crystal  symmetry  functional  remark  result
CsHfO(AsO4)  Pna21  r2SCAN  -  ε_inf 3.12; lowest optical phonon frequency at Γ 35 cm-1; maximum zone-center phonon frequency with LO-TO splitting 924 cm-1
RbCuO2  Cmcm  r2SCAN  -  ρ_calc 3.87 g cm⁻³; energy relative to the most stable decomposition products -79 meV/atom; cohesion energy 3.72 eV atom⁻¹
sodium actinium sulfide (NaAcS2)  #166  r2SCAN  without LO-TO splitting  top zone-centre optical mode 238 cm-1
BaIn4  I4/mmm  r2SCAN  -  bulk resistivity at room temperature 28.2 uOhm cm